Calculated properties

We ran DD-r2SCAN on As on Si's site next to a vacancy of O in alpha-quartz SiO2 [P3221] (net spin 0 μB at charge +1 and 1 μB at charge 0, in a metastable form at charge +1) (remark: one vibration describes it poorly; such values missed their lab check) and found that its Huang–Rhys factor for lattice relaxation after the charge-state change 0 → +1, evaluated in charge state +1 is 91, its effective phonon energy at charge +1, +1/0 configuration coordinate is 19 meV, its Huang–Rhys factor for lattice relaxation after the charge-state change +1 → 0, evaluated in charge state 0 is 100, its effective phonon energy at charge 0, +1/0 configuration coordinate is 20 meV, its emission FWHM at 0 K for electron capture in charge state +1 is 0.60 eV and its free-to-bound emission linewidth at 0 K (hole capture in charge state 0) is 0.59 eV.